{"compound": "4H-SiC", "space_group": "P63mc", "system": "boron–magnesium complex (B_Si–Mg_Si), 4H polytype, charge +1, spin 1, on the quasi-cubic site of Si and the quasi-cubic site of Si, about C1 symmetry", "method": "PBEsol on HSE06 geometries", "net spin on all the B atoms [electrons]": 0.00, "net spin on all the C atoms [electrons]": 1.77, "net spin on all the Mg atoms [electrons]": 0.08, "net spin on all the Si atoms [electrons]": 0.15}
{"compound": "hexagonal BN", "system": "boron–hydrogen complex (B_N–H_i), at the measured lattice, charge 0, spin 1/2, about Cs symmetry", "method": "HSE", "net spin on all the B atoms [electrons]": 0.74, "net spin on all the H atoms [electrons]": 0.08, "net spin on all the N atoms [electrons]": 0.18}